HSE06 predicts that substitutional cadmium on the tin site in cassiterite (SnO<sub>2</sub>) (charge +1, spin 3/2, about C1 symmetry, nucleus: Sn with 6 O at 1.99 to 2.11 Å, 2.11 Å from the atom with the most spin) (remark: the isotropic part lacks core polarization) has a principal ¹¹⁹Sn hyperfine value (smallest in size) of 48.6 MHz, a principal ¹¹⁹Sn hyperfine value (middle in size) of 51.1 MHz and a principal ¹¹⁹Sn hyperfine value (largest in size) of 54.9 MHz.